1. bare W(110) slab, surface W atom (bonded to 10 W, and to 2 C and Mg of the adsorbate; 0.2 Å above the adsorbate-free surface's top heavy atom; one of 2 alike) beside intact adsorbed MgCp2, areal coverage of 0.88 per square nanometer: r²SCAN ΔSCF on r²SCAN+rVV10 geometries (remark: its lab check passed, but had no case like this; partly dissociated, with a bond stretched by over 18%) W 4f7/2 binding energy (referenced to the Fermi level, calibrated to one measured line) 31.29 eV, ΔBE(W 4f7/2) vs. the substrate peak -0.10 eV, initial-state contribution to the W 4f7/2 core-level shift relative to the substrate peak 0.05 eV, core-hole screening contribution to the W 4f7/2 BE shift relative to the substrate signal -0.15 eV